First-principles data

When orthorhombic YRhGe (110) [Pnma] (9.1-Å-thick slab) is calculated with r²SCAN (remark: doubtful: the cells may differ in a second way, such as a distortion that only some of them made, so their differences needn't come from the stated change), the density of states within about 0.2 eV of the Fermi energy is 0.676 states/eV per atom.

We ran r2SCAN+rVV10 on the (101) surface of TiPtAu [P4/nmm] (9.3 Å film) and found that its density of states within about 0.2 eV of the Fermi energy is 0.645 states/eV per atom.

When tetragonal Ag2Cu3 (101) [I4/mmm] (8.2-Å-thick slab) is calculated with r²SCAN, the density of states within about 0.2 eV of the Fermi energy is 0.337 states/eV per atom.

When monoclinic Mg3La2Pd2 (100) [C2/m] (14.4-Å-thick slab) is calculated with rev-vdW-DF2, the density of states within about 0.2 eV of the Fermi energy is 0.690 states/eV per atom.

We ran AM05 on monoclinic Ti3Ni2Si4 (001) [C2/m] (13.6-Å-thick slab) and found that its density of states within about 0.2 eV of the Fermi energy is 0.608 states/eV per atom.

We ran r²SCAN on monoclinic VTaC2 (100) [C2/m] (6.5-Å-thick slab) and found that its density of states within about 0.2 eV of the Fermi energy is 0.472 states/eV per atom.

When the (100) surface of YAu2Ga2 [I4/mmm] (4.0 Å film) is calculated with LDA, the density of states within about 0.2 eV of the Fermi energy is 0.658 states/eV per atom.

We ran HSE06 on trigonal Mg6Pd2Cu [P-3m1] and found that its density of states within about 0.2 eV of the Fermi energy is 0.307 states/eV per atom.

We ran r²SCAN on a (100) film of SrScIn (thickness t ≈ 7 Å (ordered-cell indices), Mg substitution at the outermost In sites) and found that its density of states within about 0.2 eV of the Fermi energy is 1.248 states/eV per atom.

When monoclinic Ti2W (010) [P21/m] (4.5-Å-thick slab) is calculated with N12, the density of states within about 0.2 eV of the Fermi energy is 1.621 states/eV per atom.

We ran PBEsol on hexagonal Yb5Si3 (10-11) [P63/mcm] (9.5-Å-thick slab) and found that its density of states within about 0.2 eV of the Fermi energy is 3.894 states/eV per atom.

We ran HSE06+D3(BJ) on a sheet of monoclinic TaMo2S3Se3 [Cm] (2 ML) and found that its density of states within about 0.2 eV of the Fermi energy is 0.240 states/eV per atom.

When tetragonal CoPd3 (100) [I4/mmm] (7.6-Å-thick slab) is calculated with mBEEF, the density of states within about 0.2 eV of the Fermi energy is 0.954 states/eV per atom, the degree of spin polarisation around EF is -63.93 % and the highest spin magnetic moment among all atomic sites is 2.292 Bohr magnetons.

When a (100) film of WCo2Ni (approximately 9 Å in thickness, {110}-oriented in the parent tetragonal frame, iron in place of the outermost cobalt) is calculated with r²SCAN, the density of states within about 0.2 eV of the Fermi energy is 0.903 states/eV per atom, the degree of spin polarisation around EF is -41.69 % and the highest spin magnetic moment among all atomic sites is 2.746 Bohr magnetons.

When tetragonal BaAg2Zn2 (100) [I4/mmm] (4.7-Å-thick slab) is calculated with PBEsol (remark: doubtful), the density of states within about 0.2 eV of the Fermi energy is 0.478 states/eV per atom.

We ran HSE06 on TiNiAl2 [Cmcm] and found that its density of states within about 0.2 eV of the Fermi energy is 0.380 states/eV per atom.